Simulation summary

compound; symmetry; case; theory; remark; ⁴⁷Ti anisotropic hyperfine coupling b (A∥ = a + 2b) [MHz]
rutile TiO2; P4_2/mnm; F_{O}-F_{O} complex, charge 0, spin 1, about C2 symmetry, nucleus: Ti with 6 O at 1.91 to 2.00 Å, 3.56 Å from the atom with the most spin, mean of 2 alike; r2SCAN on HSE06 geometries; "hardly checked against measurements for such a metal; the orbital term is left out, and may be large; in a test radical the isotropic part was over 25% off the all-electron value"; -0.19
4H-SiC; P6_3mc; Cl_{C}-Ti_{Si} complex, 4H polytype, charge -1, spin 1, on the quasi-cubic site of C and the quasi-cubic site of Si, about Cs symmetry, nucleus: Ti with 4 C at 2.05 to 2.47 Å and 1 Cl at 2.37 Å, part of the defect and with the most spin; DD-PBE0 on HSE06 geometries; "transition-metal guests' couplings missed their lab check; the orbital term is left out, and may be large"; -4.49
HfO2; Pca21; Ti on Hf's site next to Zr on Hf's site, charge -1, spin 1/2, about C1 symmetry, nucleus: Ti with 7 O at 2.03 to 2.39 Å, part of the defect and with the most spin; HSE06; "transition-metal guests' couplings missed their lab check; the electron may be partly the host's own; the orbital term is left out, and may be large"; 17.8
β-Ga2O3; -; Ti_{Ga}-H_{i} complex, charge +1, spin 1/2, on the Ga site with 6 O at a mean 2.00 Å, about C1 symmetry, nucleus: Ti with 6 O at 1.95 to 2.21 Å, part of the defect and with the most spin; HSE06; "transition-metal guests' couplings missed their lab check; the orbital term is left out, and may be large"; 17.8